DFT results

Q: What does r2SCAN+rVV10 and r2SCAN give for K(NH3)2NH2 (C2221) (remark: signs depend on the cell's orientation)?
A: The piezoelectric strain coefficient (d14) is -1.5 pC/N, the piezoelectric strain coefficient (d25) is -1.3 pC/N and the piezoelectric strain coefficient (d36) is -8.3 pC/N.

Task: estimate the r2SCAN+U and PBEsol+U result for Co3MnSe4 (P-43m) (remark: signs depend on the cell's orientation).
Answer: piezoelectric strain coefficient (d14) -10.5 pC/N